Computed values

HSE06 predicts that orthorhombic Ba2CuAlS4 (#70) has a ΔHf of -1.6 eV atom⁻¹.

r2SCAN predicts that BaMgZnBi2 (P2/m) has a ΔHf of -0.6 eV atom⁻¹.

r2SCAN+U+rVV10 predicts that Tl3MoCl5 (C2) has a maximum magnetic moment on an individual atom of 2.62 μB, a volume magnetization μ0M of 0.00 T and a min(E_non-FM) − EFM of -166 meV per magnetic atom.

r2SCAN+U predicts that trigonal Cs2Fe4O9 (#164) has a ΔHf of -1.3 eV atom⁻¹.